GGA-PBEsol predicts that the (100) surface of Y4NbN5 [I4] (11.2 Å film) has a DOS within ~0.2 eV of EF of 0.286 states/eV per atom.

r²SCAN+SOC gives the Sb1 Sc1 Y1(100) surface [P4/nmm, #129] (4.3 Å film) a DOS within ~0.2 eV of EF of 1.444 states/eV per atom.